Relaxed structures from a DFT study of Mg on Si's site next to O on C's site in SiC (P63mc)

They can include metastable forms and reference structures, such as a clean host or a free molecule. Learned potentials proposed many of the starting structures, and made any amorphous part.

A periodic cell (C199MgOSi199, charge +1, net moment 1 μB), relaxed in HSE06:
400
Lattice="15.3642 0 0 -7.6821 13.3058 0 0 0 20.1129" pbc="T T T"
Si 0.001 0 -0.002
Si 3.073 0.001 -0.002
Si 6.146 0 -0.002
Si -1.537 2.662 -0.002
Si 1.537 2.662 -0.001
Si 4.609 2.662 -0.001
Si 7.683 2.662 -0.001
Si -4.609 7.982 -0.002
Si -1.536 7.983 -0.002
Si -3.073 10.644 -0.002
C 0 -0.001 1.887
C 3.073 -0.001 1.887
C 6.145 -0.001 1.887
C 9.219 0 1.884
C 12.291 0 1.883
C -1.537 2.661 1.885
C 1.537 2.661 1.888
C 4.608 2.661 1.888
C 7.682 2.662 1.885
C 10.755 2.661 1.885
C -3.073 5.322 1.885
C -0.001 5.323 1.884
C 3.073 5.324 1.882
C 6.146 5.323 1.884
C 9.218 5.322 1.885
C -4.61 7.982 1.886
C -1.536 7.983 1.886
C 1.536 7.984 1.884
C 4.609 7.984 1.884
C 7.682 7.984 1.886
C -6.146 10.644 1.888
C -3.073 10.644 1.888
C 0 10.644 1.885
C 3.073 10.645 1.884
C 6.146 10.644 1.884
Si -0.001 1.775 2.511
Si 3.072 1.771 2.514
Si 6.146 1.775 2.509
Si 9.219 1.774 2.511
Si 12.291 1.774 2.511
Si -1.536 4.435 2.511
Si 1.537 4.438 2.509
Si 4.608 4.438 2.508
Si 7.681 4.435 2.511
Si 10.755 4.434 2.511
Si -3.072 7.094 2.51
Si 0.001 7.096 2.511
Si 3.073 7.097 2.51
Si 6.144 7.097 2.51
Si 9.217 7.095 2.51
Si -4.61 9.755 2.508
Si -1.536 9.757 2.509
Si 1.537 9.757 2.511
Si 4.608 9.758 2.511
Si 7.681 9.757 2.51
Si -6.145 12.419 2.511
Si -3.074 12.419 2.51
Si 0.002 12.418 2.508
Si 3.073 12.419 2.51
Si 6.143 12.418 2.508
C -0.001 1.774 4.402
C 3.072 1.767 4.416
C 6.145 1.774 4.403
C 9.218 1.774 4.405
C 12.291 1.774 4.405
C -1.536 4.435 4.405
C 1.537 4.439 4.399
C 4.607 4.439 4.4
C 7.68 4.435 4.405
C 10.754 4.434 4.405
C -3.073 7.094 4.405
C 0.001 7.097 4.404
C 3.072 7.099 4.404
C 6.144 7.097 4.404
C 9.217 7.095 4.405
C -4.61 9.754 4.407
C -1.536 9.756 4.408
C 1.536 9.758 4.405
C 4.608 9.758 4.405
C 7.681 9.757 4.408
C -6.145 12.417 4.413
C -3.075 12.416 4.411
C 0.002 12.417 4.4
C 3.072 12.419 4.403
C 6.142 12.417 4.399
Si 6.152 0 5.01
Si 9.22 0 5.021
Si 12.289 0.001 5.022
Si 15.355 0.001 5.016
Si -1.537 2.661 5.025
Si 1.533 2.668 5.019
Si 4.609 2.668 5.014
Si 7.682 2.661 5.023
Si 10.755 2.66 5.024
Si 0 5.322 5.023
Si 3.071 5.325 5.023
Si 6.144 5.323 5.022
Si 9.217 5.319 5.023
Si 12.292 5.319 5.024
Si -1.535 7.979 5.021
Si 1.536 7.984 5.024
Si 4.608 7.984 5.024
Si 7.679 7.979 5.021
Si 10.754 7.975 5.019
Si -3.071 10.639 5.009
Si 0.003 10.645 5.021
Si 3.072 10.646 5.024
Si 6.142 10.647 5.022
Si 9.216 10.64 5.01
Si -4.61 13.3 5.031
C 9.218 -0.001 6.91
C 12.288 0 6.909
C -1.536 2.661 6.913
C 1.537 2.673 6.894
C 4.606 2.675 6.895
C 7.679 2.661 6.912
C 10.754 2.66 6.912
C 0 5.325 6.909
C 3.072 5.327 6.91
C 6.143 5.325 6.909
C 9.216 5.32 6.912
C 12.291 5.32 6.912
C -1.535 7.981 6.91
C 1.535 7.986 6.912
C 4.608 7.986 6.912
C 7.679 7.981 6.91
C 10.754 7.976 6.911
C -3.073 10.634 6.923
C -0.003 10.645 6.913
C 3.072 10.646 6.912
C 6.146 10.645 6.912
C 9.217 10.635 6.923
C -1.528 13.3 6.896
C 7.672 13.301 6.894
C -4.613 13.289 6.978
Si -4.61 11.493 7.447
Si 1.493 0.916 7.548
Si 4.639 0.912 7.51
Si 7.687 0.889 7.536
Si 10.754 0.887 7.539
Si 13.821 0.888 7.542
Si 9.218 3.546 7.541
Si 12.291 3.545 7.541
Si -0.001 3.553 7.544
Si 3.067 3.554 7.536
Si 6.145 3.554 7.538
Si -1.536 6.204 7.539
Si 1.535 6.212 7.54
Si 4.607 6.212 7.54
Si 7.68 6.205 7.538
Si 10.754 6.197 7.539
Si -3.071 8.847 7.531
Si 9.214 8.848 7.53
Si 0.001 8.869 7.539
Si 3.072 8.872 7.54
Si 6.142 8.871 7.539
Si -1.531 11.537 7.528
Si 1.537 11.534 7.538
Si 4.607 11.535 7.539
Si 7.674 11.542 7.528
O -4.603 11.305 9.344
C 7.697 0.888 9.431
C 10.748 0.887 9.432
C 13.799 0.884 9.433
C 1.386 0.982 9.361
C 4.817 1.013 9.355
C 9.217 3.547 9.433
C 12.287 3.547 9.433
C -0.015 3.58 9.434
C 3.067 3.557 9.429
C 6.158 3.573 9.431
C -1.544 6.215 9.431
C 1.533 6.217 9.433
C 4.608 6.217 9.433
C 7.685 6.212 9.431
C 10.753 6.202 9.432
C -3.08 8.855 9.427
C -0.006 8.873 9.433
C 3.071 8.874 9.433
C 6.148 8.874 9.432
C 9.223 8.856 9.426
C -1.576 11.535 9.426
C 1.528 11.532 9.433
C 4.613 11.533 9.432
C 7.717 11.541 9.423
Si 1.516 2.671 10.049
Mg -4.627 13.283 10.021
Si -0.007 0.031 10.056
Si 12.281 0.001 10.061
Si -1.537 2.665 10.055
Si 4.61 2.709 10.073
Si 7.682 2.667 10.06
Si 10.754 2.661 10.058
Si -0.005 5.334 10.058
Si 3.069 5.33 10.056
Si 6.144 5.339 10.06
Si 9.216 5.317 10.058
Si 12.291 5.316 10.057
Si -1.527 7.97 10.06
Si 1.538 7.985 10.057
Si 4.606 7.987 10.057
Si 7.669 7.972 10.06
Si 10.753 7.958 10.065
Si -3.01 10.567 10.075
Si 0.001 10.638 10.061
Si 3.073 10.643 10.057
Si 6.146 10.645 10.057
Si 9.146 10.57 10.071
Si -1.508 13.303 10.088
Si 1.544 13.302 10.064
C 0.005 0.001 11.941
C 9.22 -0.001 11.945
C 12.291 0 11.944
C -1.535 2.661 11.941
C 1.539 2.662 11.94
C 4.609 2.666 11.949
C 7.681 2.661 11.943
C 10.755 2.66 11.942
C -3.073 5.321 11.941
C -0.001 5.327 11.943
C 3.073 5.326 11.941
C 6.146 5.327 11.943
C 9.218 5.321 11.941
C -1.538 7.984 11.941
C 1.535 7.987 11.941
C 4.61 7.988 11.941
C 7.685 7.986 11.94
C 10.755 7.979 11.942
C -0.004 10.648 11.941
C 3.073 10.647 11.941
C 6.151 10.65 11.938
C -6.122 10.656 11.916
C -3.092 10.653 11.921
C -1.533 13.303 11.956
C -4.591 13.299 12.084
Si 0.005 1.777 12.572
Si 3.073 1.762 12.585
Si 6.144 1.779 12.578
Si 9.219 1.775 12.574
Si 12.294 1.775 12.572
Si -1.534 4.434 12.572
Si 1.537 4.433 12.571
Si 4.607 4.44 12.577
Si 7.68 4.436 12.574
Si 10.755 4.433 12.573
Si -3.071 7.09 12.575
Si 0.003 7.096 12.575
Si 3.073 7.098 12.572
Si 6.143 7.099 12.575
Si 9.217 7.091 12.575
Si -4.609 9.747 12.577
Si -1.533 9.755 12.571
Si 1.538 9.758 12.573
Si 4.61 9.76 12.572
Si 7.681 9.759 12.568
Si -6.128 12.441 12.586
Si -3.081 12.434 12.602
Si 0.005 12.421 12.583
Si 3.076 12.42 12.577
Si 6.151 12.427 12.573
C 0.002 1.774 14.465
C 3.074 1.789 14.481
C 6.145 1.773 14.468
C 9.219 1.775 14.464
C 12.292 1.775 14.463
C -1.536 4.436 14.463
C 1.536 4.439 14.463
C 4.611 4.44 14.466
C 7.682 4.436 14.463
C 10.755 4.436 14.462
C -3.073 7.096 14.463
C 0 7.099 14.464
C 3.073 7.099 14.462
C 6.147 7.099 14.463
C 9.22 7.096 14.462
C -4.608 9.76 14.461
C -1.54 9.758 14.458
C 1.536 9.759 14.462
C 4.611 9.76 14.461
C 7.688 9.76 14.455
C -6.157 12.41 14.478
C -3.054 12.407 14.489
C 0.005 12.419 14.468
C 3.074 12.42 14.465
C 6.146 12.421 14.462
Si -0.001 0.001 15.091
Si 3.075 0.001 15.078
Si 6.151 -0.001 15.097
Si 9.222 0.002 15.088
Si 12.293 0.002 15.086
Si -1.534 2.661 15.085
Si 1.538 2.665 15.091
Si 4.608 2.665 15.093
Si 7.682 2.661 15.087
Si 10.756 2.661 15.085
Si -3.072 5.32 15.085
Si 0.001 5.322 15.085
Si 3.072 5.324 15.086
Si 6.146 5.324 15.087
Si 9.219 5.321 15.086
Si -4.609 7.983 15.086
Si -1.536 7.982 15.085
Si 1.537 7.985 15.085
Si 4.61 7.986 15.085
Si 7.684 7.984 15.084
Si -6.146 10.647 15.092
Si -3.069 10.644 15.097
Si 0.001 10.646 15.086
Si 3.074 10.646 15.085
Si 6.147 10.649 15.082
C -0.001 0.002 16.975
C 3.074 0 16.97
C 6.149 0.002 16.979
C 9.22 0.001 16.972
C 12.293 0.001 16.971
C -1.536 2.662 16.971
C 1.535 2.664 16.976
C 4.612 2.664 16.977
C 7.683 2.662 16.972
C 10.756 2.662 16.97
C -3.073 5.323 16.97
C 0 5.323 16.971
C 3.073 5.324 16.971
C 6.147 5.324 16.971
C 9.219 5.323 16.97
C -4.609 7.984 16.971
C -1.537 7.984 16.969
C 1.537 7.984 16.97
C 4.61 7.985 16.969
C 7.683 7.985 16.968
C -6.144 10.642 16.975
C -3.073 10.64 16.978
C -0.001 10.644 16.97
C 3.074 10.645 16.97
C 6.148 10.645 16.968
Si 1.538 0.888 17.599
Si 4.609 0.888 17.601
Si 7.684 0.889 17.603
Si 10.756 0.888 17.599
Si 13.828 0.889 17.601
Si 0 3.549 17.601
Si 3.073 3.549 17.601
Si 6.147 3.549 17.602
Si 9.219 3.549 17.599
Si 12.292 3.548 17.599
Si -1.536 6.209 17.598
Si 1.536 6.21 17.598
Si 4.61 6.21 17.598
Si 7.683 6.21 17.598
Si 10.755 6.209 17.599
Si -3.073 8.869 17.603
Si 0 8.87 17.599
Si 3.073 8.871 17.598
Si 6.146 8.871 17.598
Si 9.219 8.87 17.601
Si -4.609 11.534 17.601
Si -1.536 11.532 17.602
Si 1.537 11.532 17.598
Si 4.611 11.533 17.597
Si 7.683 11.533 17.6
C 1.537 0.887 19.493
C 4.609 0.887 19.493
C 7.683 0.888 19.494
C 10.755 0.888 19.49
C 13.828 0.888 19.493
C 0 3.549 19.493
C 3.073 3.549 19.493
C 6.146 3.549 19.494
C 9.219 3.549 19.491
C 12.291 3.549 19.491
C -1.537 6.21 19.49
C 1.536 6.21 19.49
C 4.61 6.21 19.49
C 7.683 6.21 19.49
C 10.755 6.209 19.491
C -3.073 8.869 19.494
C 0 8.87 19.49
C 3.073 8.871 19.49
C 6.146 8.871 19.489
C 9.219 8.87 19.493
C -4.609 11.532 19.493
C -1.536 11.531 19.493
C 1.536 11.532 19.49
C 4.61 11.532 19.49
C 7.683 11.532 19.492
Si 9.22 0.001 20.11
Si 12.291 0.001 20.11
Si 10.755 2.661 20.11
Si -3.073 5.322 20.11
Si 0 5.323 20.11
Si 3.073 5.324 20.109
Si 6.146 5.323 20.11
Si 9.219 5.322 20.11
Si 1.537 7.984 20.11
Si 4.609 7.984 20.109
Si 7.682 7.984 20.11
Si -6.146 10.645 20.111
Si 0 10.644 20.11
Si 3.073 10.645 20.109
Si 6.146 10.644 20.109

A periodic cell (C199MgOSi199), relaxed in HSE06:
400
Lattice="15.3642 0 0 -7.6821 13.3058 0 0 0 20.1129" pbc="T T T"
Si 0.001 0.001 -0.001
Si 3.073 0.001 -0.001
Si 6.145 0.001 -0.001
Si -1.537 2.662 0
Si 1.537 2.661 0
Si 4.608 2.661 0
Si 7.682 2.662 0
Si 10.755 2.662 -0.002
Si -3.073 5.322 -0.002
Si 0 5.323 -0.002
Si 6.146 5.323 -0.002
Si 9.218 5.322 -0.002
Si -4.609 7.982 -0.001
Si -1.536 7.983 -0.001
Si 7.682 7.983 -0.001
Si -6.146 10.645 -0.001
Si -3.073 10.645 -0.001
C 0 -0.001 1.887
C 3.073 -0.001 1.887
C 6.145 -0.001 1.887
C 9.219 0 1.883
C 12.291 0 1.883
C -1.537 2.661 1.885
C 1.538 2.66 1.888
C 4.608 2.66 1.888
C 7.683 2.661 1.885
C 10.755 2.661 1.885
C -3.073 5.322 1.885
C 0 5.323 1.884
C 3.073 5.324 1.883
C 6.146 5.323 1.884
C 9.218 5.322 1.885
C -4.609 7.982 1.887
C -1.536 7.984 1.886
C 1.536 7.984 1.884
C 4.609 7.984 1.884
C 7.682 7.984 1.886
C -6.146 10.645 1.888
C -3.073 10.645 1.888
C 0 10.643 1.884
C 3.073 10.644 1.884
C 6.146 10.643 1.884
Si -0.001 1.775 2.513
Si 3.073 1.771 2.519
Si 6.146 1.775 2.513
Si 9.218 1.774 2.514
Si 12.291 1.774 2.514
Si -1.536 4.435 2.514
Si 1.537 4.437 2.512
Si 4.609 4.437 2.512
Si 7.681 4.435 2.514
Si 10.755 4.434 2.513
Si -3.072 7.095 2.512
Si 0.001 7.096 2.512
Si 3.073 7.096 2.512
Si 6.145 7.096 2.512
Si 9.218 7.095 2.512
Si -4.609 9.756 2.511
Si -1.536 9.758 2.512
Si 1.537 9.757 2.512
Si 4.609 9.757 2.512
Si 7.681 9.757 2.512
Si -6.145 12.42 2.515
Si -3.074 12.42 2.515
Si 0.002 12.418 2.51
Si 3.073 12.419 2.512
Si 6.144 12.418 2.51
C 0 1.774 4.403
C 3.073 1.767 4.416
C 6.146 1.774 4.403
C 9.218 1.774 4.405
C 12.291 1.774 4.405
C -1.536 4.435 4.406
C 1.537 4.438 4.4
C 4.608 4.438 4.4
C 7.681 4.435 4.406
C 10.755 4.434 4.406
C -3.072 7.095 4.406
C 0.001 7.097 4.405
C 3.073 7.097 4.405
C 6.145 7.097 4.405
C 9.218 7.095 4.406
C -4.609 9.755 4.407
C -1.536 9.757 4.409
C 1.537 9.757 4.405
C 4.609 9.757 4.405
C 7.682 9.757 4.409
C -6.144 12.418 4.412
C -3.074 12.418 4.412
C 0.003 12.417 4.399
C 3.073 12.418 4.403
C 6.142 12.417 4.399
Si 6.153 0 5.021
Si 9.22 0 5.025
Si 12.29 0 5.025
Si 15.357 0 5.021
Si -1.535 2.66 5.029
Si 1.535 2.665 5.026
Si 4.61 2.665 5.026
Si 7.681 2.66 5.029
Si 10.755 2.659 5.028
Si -3.072 5.319 5.026
Si 0.002 5.321 5.026
Si 3.073 5.323 5.027
Si 6.144 5.321 5.026
Si 9.218 5.319 5.026
Si -1.534 7.98 5.024
Si 1.537 7.983 5.026
Si 4.608 7.983 5.026
Si 7.68 7.98 5.024
Si 10.755 7.977 5.022
Si -3.072 10.643 5.014
Si 0.003 10.647 5.024
Si 3.073 10.646 5.025
Si 6.142 10.647 5.024
Si 9.217 10.643 5.014
Si -4.609 13.302 5.044
C 9.221 -0.001 6.909
C 12.289 -0.001 6.909
C -1.535 2.66 6.915
C 1.537 2.669 6.897
C 4.609 2.669 6.897
C 7.681 2.66 6.915
C 10.755 2.66 6.913
C -3.072 5.321 6.913
C 0 5.325 6.911
C 3.073 5.325 6.911
C 6.145 5.325 6.911
C 9.218 5.321 6.913
C -1.535 7.982 6.911
C 1.536 7.985 6.913
C 4.609 7.985 6.913
C 7.681 7.982 6.911
C 10.755 7.978 6.912
C -3.073 10.637 6.925
C -0.001 10.644 6.913
C 3.073 10.645 6.912
C 6.147 10.644 6.913
C 9.219 10.637 6.925
C -1.525 13.3 6.894
C 7.671 13.3 6.894
C -4.609 13.294 6.97
Si 7.687 0.885 7.547
Si 10.755 0.886 7.543
Si 13.823 0.885 7.547
Si 0.003 3.55 7.548
Si 3.073 3.545 7.542
Si 6.143 3.55 7.548
Si 9.217 3.544 7.544
Si 12.293 3.545 7.544
Si -1.534 6.205 7.541
Si 1.537 6.209 7.543
Si 4.608 6.209 7.543
Si 7.68 6.205 7.541
Si 10.755 6.199 7.541
Si -3.07 8.853 7.533
Si 0.003 8.87 7.54
Si 3.073 8.871 7.541
Si 6.143 8.87 7.54
Si 9.216 8.853 7.533
Si -4.609 11.508 7.452
Si -1.529 11.543 7.531
Si 1.538 11.535 7.54
Si 4.608 11.535 7.54
Si 7.675 11.543 7.531
Si 1.497 0.908 7.561
Si 4.649 0.908 7.561
O -4.61 11.304 9.346
C 7.719 0.882 9.437
C 10.755 0.886 9.434
C 13.791 0.882 9.437
C 1.372 0.973 9.367
C 4.773 0.973 9.367
C 3.073 3.548 9.43
C 9.221 3.55 9.434
C 12.289 3.55 9.434
C -0.015 3.581 9.437
C 6.161 3.581 9.437
C -1.543 6.219 9.432
C 1.536 6.215 9.434
C 4.61 6.215 9.434
C 7.689 6.218 9.432
C 10.755 6.207 9.433
C -3.079 8.863 9.428
C -0.003 8.874 9.433
C 3.073 8.873 9.433
C 6.148 8.874 9.433
C 9.225 8.863 9.428
C -1.568 11.542 9.424
C 1.532 11.533 9.433
C 4.613 11.533 9.433
C 7.713 11.542 9.424
Mg 3.073 0.024 10.029
Si 1.518 2.658 10.042
Si 4.628 2.658 10.042
Si -0.01 0.04 10.051
Si 6.156 0.04 10.051
Si 9.23 0.004 10.059
Si 12.28 0.004 10.059
Si -1.536 2.663 10.053
Si 7.681 2.663 10.053
Si 10.755 2.66 10.055
Si -3.072 5.319 10.056
Si -0.004 5.333 10.057
Si 3.073 5.316 10.053
Si 6.15 5.333 10.057
Si 9.217 5.319 10.056
Si -1.527 7.976 10.059
Si 1.539 7.984 10.056
Si 4.607 7.984 10.056
Si 7.673 7.976 10.059
Si 10.755 7.965 10.064
Si -3.009 10.584 10.068
Si -0.002 10.647 10.057
Si 3.073 10.644 10.056
Si 6.147 10.647 10.057
Si 9.155 10.585 10.068
C -0.002 0.001 11.943
C 6.147 0.001 11.943
C 9.222 -0.001 11.945
C 12.288 -0.001 11.945
C -1.537 2.662 11.942
C 1.537 2.661 11.94
C 4.609 2.661 11.94
C 7.682 2.662 11.942
C 10.755 2.661 11.942
C -3.073 5.323 11.942
C -0.001 5.328 11.943
C 3.073 5.324 11.941
C 6.147 5.328 11.943
C 9.218 5.323 11.942
C -4.609 7.982 11.943
C -1.538 7.987 11.941
C 1.536 7.987 11.941
C 4.61 7.987 11.941
C 7.684 7.987 11.941
C -0.004 10.649 11.939
C 3.073 10.647 11.941
C 6.15 10.649 11.939
C -6.125 10.657 11.918
C -3.093 10.657 11.918
C -4.609 13.295 12.101
Si 0.006 1.776 12.57
Si 3.073 1.757 12.58
Si 6.14 1.776 12.57
Si 9.217 1.775 12.571
Si 12.293 1.775 12.571
Si -1.534 4.434 12.57
Si 1.538 4.429 12.567
Si 4.608 4.429 12.567
Si 7.679 4.434 12.57
Si 10.755 4.434 12.571
Si -3.071 7.092 12.573
Si 0.002 7.096 12.573
Si 3.073 7.095 12.569
Si 6.143 7.096 12.573
Si 9.217 7.092 12.573
Si -4.609 9.753 12.574
Si -1.536 9.76 12.566
Si 1.536 9.76 12.57
Si 4.609 9.76 12.57
Si 7.681 9.76 12.566
Si -6.132 12.444 12.59
Si -3.086 12.444 12.59
Si -0.004 12.428 12.571
Si 3.073 12.421 12.575
Si 6.149 12.428 12.571
C 0.001 1.774 14.466
C 3.073 1.791 14.482
C 6.144 1.774 14.466
C 9.218 1.775 14.463
C 12.291 1.775 14.463
C -1.537 4.436 14.463
C 1.535 4.439 14.462
C 4.611 4.439 14.462
C 7.682 4.436 14.463
C 10.755 4.436 14.462
C -3.074 7.097 14.462
C -0.001 7.099 14.463
C 3.073 7.099 14.462
C 6.147 7.099 14.463
C 9.219 7.097 14.462
C -4.609 9.762 14.461
C -1.541 9.76 14.456
C 1.535 9.759 14.461
C 4.61 9.759 14.461
C 7.686 9.76 14.456
C -6.165 12.408 14.485
C -3.054 12.408 14.485
C 0.003 12.42 14.464
C 3.073 12.419 14.466
C 6.142 12.42 14.464
Si 3.073 0.001 15.07
Si 6.149 0 15.092
Si 9.219 0.002 15.084
Si 12.291 0.002 15.084
Si 15.361 0 15.092
Si -1.534 2.661 15.084
Si 1.538 2.665 15.089
Si 4.607 2.665 15.089
Si 7.68 2.661 15.084
Si 10.755 2.661 15.084
Si -3.072 5.321 15.084
Si 0.001 5.323 15.083
Si 3.073 5.322 15.082
Si 6.145 5.323 15.083
Si 9.218 5.321 15.084
Si -4.609 7.985 15.084
Si -1.537 7.985 15.082
Si 1.537 7.985 15.083
Si 4.609 7.985 15.083
Si 7.683 7.985 15.082
Si -6.149 10.648 15.093
Si -3.07 10.648 15.093
Si 0 10.648 15.081
Si 3.073 10.646 15.083
Si 6.146 10.648 15.081
C 3.073 0 16.968
C 6.149 0.002 16.978
C 9.219 0.001 16.971
C 12.291 0.001 16.971
C 15.361 0.002 16.978
C -1.537 2.663 16.972
C 1.534 2.664 16.976
C 4.612 2.664 16.976
C 7.683 2.663 16.972
C 10.755 2.662 16.97
C -3.073 5.323 16.97
C -0.001 5.323 16.97
C 3.073 5.323 16.97
C 6.146 5.323 16.97
C 9.219 5.323 16.97
C -4.609 7.984 16.97
C -1.537 7.985 16.969
C 1.536 7.985 16.969
C 4.609 7.985 16.969
C 7.683 7.985 16.969
C -3.073 10.641 16.977
C -0.002 10.645 16.968
C 3.073 10.645 16.969
C 6.147 10.645 16.968
C 9.219 10.641 16.977
Si 1.538 0.888 17.598
Si 4.608 0.888 17.598
Si 7.683 0.889 17.602
Si 10.755 0.888 17.598
Si 13.827 0.889 17.602
Si 0 3.549 17.601
Si 3.073 3.548 17.6
Si 6.146 3.549 17.601
Si 9.218 3.549 17.598
Si 12.291 3.549 17.598
Si -1.536 6.21 17.597
Si 1.537 6.21 17.597
Si 4.609 6.21 17.597
Si 7.682 6.21 17.597
Si 10.755 6.209 17.598
Si -3.073 8.87 17.602
Si 0 8.871 17.597
Si 3.073 8.871 17.598
Si 6.146 8.871 17.597
Si 9.219 8.87 17.602
Si -4.609 11.535 17.599
Si -1.537 11.533 17.6
Si 1.536 11.533 17.597
Si 4.61 11.533 17.597
Si 7.683 11.533 17.6
C 1.537 0.887 19.493
C 4.609 0.887 19.493
C 7.683 0.888 19.494
C 10.755 0.888 19.49
C 13.827 0.888 19.494
C -0.001 3.549 19.493
C 3.073 3.549 19.492
C 6.146 3.549 19.493
C 9.219 3.549 19.491
C 12.291 3.549 19.491
C -1.537 6.21 19.49
C 1.536 6.21 19.49
C 4.61 6.21 19.49
C 7.682 6.21 19.49
C 10.755 6.21 19.491
C -3.073 8.87 19.494
C 0 8.87 19.49
C 3.073 8.871 19.49
C 6.146 8.87 19.49
C 9.219 8.87 19.494
C -4.609 11.532 19.493
C -1.536 11.531 19.493
C 1.536 11.532 19.49
C 4.61 11.532 19.49
C 7.682 11.531 19.493
Si 9.219 0.001 20.111
Si 12.291 0.001 20.111
Si 3.073 5.323 20.11
Si 1.536 7.983 20.11
Si 4.609 7.983 20.11
Si 0 10.644 20.11
Si 3.073 10.645 20.11
Si 6.146 10.644 20.11
